Calculated properties

Formula  Symmetry  Theory  Result
Al5CuTi4  P4/mmm  MACE-MPA-0 (machine-learned potential)  bulk elastic modulus 127 GPa
Cu3In4  C2/m  DFT (LDA)  density of states N(E) averaged over approximately E_F ± 0.2 eV 0.367 states/eV per atom